| Formula | Symmetry | System | Method | Mean outward displacement of first-shell atoms from the defect site [Å] | Largest displacement of a host atom [Å] |
|---|---|---|---|---|---|
| Zr5Pb3P | P63/mcm | neutral Zr vacancy (8-fold site), 36-atom cell | r2SCAN | -0.081 | 0.090 |